Simulation summary

Y2AuGe (Amm2)
functional: HSE06
formation energy from the elements: -0.99 eV/atom

CdZn3S4 (Amm2)
functional: r2SCAN-L
formation energy from the elements: -0.89 eV/atom

BiSbSe3 (P21/m)
functional: PET-OMat-S (machine-learned potential)
formation energy from the elements: -0.30 eV/atom

orthorhombic AuInSb2 (Pmm2)
functional: PET-OMAD-S (machine-learned potential)
remark: doubtful: the cells may differ in a second way, such as a distortion that only some of them made, so their differences needn't come from the stated change
formation energy from the elements: 0.03 eV/atom

Fe4Al3 (I4/mmm)
functional: PBEsol
formation energy from the elements: -0.22 eV/atom

tetragonal SnGaKS4 (I-4)
functional: r2SCAN+D3(BJ)
remark: doubtful: it includes the strain energy of another functional's geometry
formation energy from the elements: -0.94 eV/atom

rhombohedral HIrS2 (R3m)
functional: RPA@r2SCAN
formation energy from the elements: -0.35 eV/atom

TiPb2O6 (P-31m)
functional: r²SCAN
formation energy from the elements: -1.59 eV/atom